First-principles data

CH2OH adsorbed on Ir(211) precovered with 1.8 CH2CHCH2 per nm², 1.09 nm² cell
functional: rev-vdW-DF2
shortest C–Ir bond length between adsorbate and surface: 2.07 Å
shortest O–Ir bond length between adsorbate and surface: 2.25 Å
C–H bond length in the adsorbate: 1.10 Å
C–O bond length in the adsorbate: 1.47 Å
O–H bond length in the adsorbate: 0.99 Å